Calculated properties

We ran HSE06 on r2SCAN geometries on an O atom (neighbours Zn at 2.03 Å (which has 5 O), Zn at 2.09 Å (4 O), In at 2.15 Å (5 O), In at 2.27 Å (5 O); 2.82 Å from the defect) at an O vacancy (charge +1; the missing O was bonded to 3 In and 1 Ga; nearest metals In at 2.1 Å, In at 2.3 Å, Ga at 2.3 Å, In at 2.5 Å and Ga at 3.4 Å) in am-InGaZnO4 (remark: a learned potential made the glass; it may ionize in a larger cell; this form is never the stable one in HSE06) and found that its net s spin on the atom (in its PAW sphere) is 0.007 electrons and its net p spin on the atom (in its PAW sphere) is 0.035 electrons.